Computed values

crystal & space group & case & theory & surface energy [J m-2] \\
\hline
In$_3$GaAlP$_5$ & Imm2 & (010) facet, 6.0 Å thick film & DFT-PBEsol & 0.8 \\
PVO$_4$ & I-4 & (100) facet, 5.2 Å thick film & PET-OMat-S (machine-learned potential) & 0.3 \\
CuAl3 & P4/mmm & (110) surface, 7.9 Å film & DFT-PBEsol & 1.3 \\
VO$_2$(R) & - & (001) facet, 4.3 Å thick film & DFT-PBE & 1.4 \\